[DFT (LDA)] Bi₂Ca, slab cut parallel to the (001) plane, ca. 9 Å thick, outermost calcium exchanged for lanthanum: work function φ = 3.81 eV
[DFT-PBE] fluorite-type PtAl2 (Fm-3m), (110) surface, 10.4 Å film: work function φ = 4.47 eV
[DFT-PBE] ordered Zr₀.₅Ti₀.₅Si₂ (F222, no. 22), (110) surface plane, 8.6 Å thin film: work function φ = 3.97 eV
[DFT-PBE] ordered W₀.₅Mo₀.₅ (Cmmm, no. 65), (010) surface plane, 11.3 Å thin film: work function φ = 4.61 eV
[DFT-PBE] Pt₃RbCsS₄ (Fmm2, no. 42), (110) surface plane, 11.0 Å thin film: work function φ = 4.00 eV
[DFT-PBE] AlIn₆ (C2/m, no. 12), (100) surface plane, 11.7 Å thin film: work function φ = 3.85 eV
[DFT-PBE] AlCuAg₂ (I4̄m2, no. 119), (100) surface plane, 7.7 Å thin film: work function φ = 4.40 eV
[DFT (LDA)] epsilon-FeSi, (001) surface plane, 4.4 Å thin film (remark: doubtful): work function φ = 4.94 eV
[DFT (r2SCAN)] TaN, (11-20) film, about 10 Å thick, with V for the outermost Ta: work function φ = 3.90 eV
[DFT-PBE] TiMo (Cmmm), (100) surface, 6.3 Å film: work function φ = 3.64 eV
[PBE+D3(BJ)] GaAlO3 (R3m), sheet, 3 layers (remark: doubtful): work function φ = 4.07 eV
[DFT-PBEsol] Pt₂Nb (Immm, no. 71), (010) surface plane, 9.9 Å thin film: work function φ = 4.44 eV